Calculated properties

We ran DFT-PBEsol on Mg<sub>2</sub>Au<sub>3</sub>Cu(010) (Cmmm) (6.7 Å slab) and found that its density of states within about 0.2 eV of the Fermi energy is 0.382 states/eV per atom. We ran DFT-PBEsol on La3RuSn (P21/m) and found that its density of states within about 0.2 eV of the Fermi energy is 0.815 states/eV per atom, its shear modulus (VRH average) is 16.91 GPa, its E<sub>VRH</sub> is 45.31 GPa, its Poisson's ratio from the Hill-averaged bulk and shear moduli is 0.339, its longitudinal sound velocity v<sub>l</sub> (polycrystalline) is 3.049 km s⁻¹ and its speed of sound (shear waves, polycrystal) is 1.503 km s⁻¹. We ran DFT-r2SCAN on the (010) surface of Sc3In2Se6 (C2/m) (17.3 Å film) and found that its density of states within about 0.2 eV of the Fermi energy is 0.291 states/eV per atom. We ran DFT (LDA) on MgZn<sub>2</sub>(001) (C2/c) (7.2 Å slab) and found that its density of states within about 0.2 eV of the Fermi energy is 0.306 states/eV per atom. We ran HSE12 on the (110) surface of MoRh4 (I4/m) (4.3 Å film) and found that its density of states within about 0.2 eV of the Fermi energy is 0.623 states/eV per atom. We ran DFT-r2SCAN on a (001) film of SrNi2In2 (about 10 Å thick (on the ordered crystal's own axes), with Tl for the outermost In) (remark: doubtful) and found that its density of states within about 0.2 eV of the Fermi energy is 0.646 states/eV per atom. When Y<sub>3</sub>PdAg<sub>2</sub>(110) (P4/mmm) (5.0 Å slab) is calculated with r2SCAN+SOC, the density of states within about 0.2 eV of the Fermi energy is 0.900 states/eV per atom. We ran DFT-PBEsol on Sc<sub>4</sub>Ir<sub>3</sub>(0001) (R-3m) (14.6 Å slab) and found that its density of states within about 0.2 eV of the Fermi energy is 0.567 states/eV per atom.